Calculated properties

Q: What does DFT (r2SCAN) give for AgCuAs2O6 (C2/c)?
A: The volume is 13.9 Å³ per atom.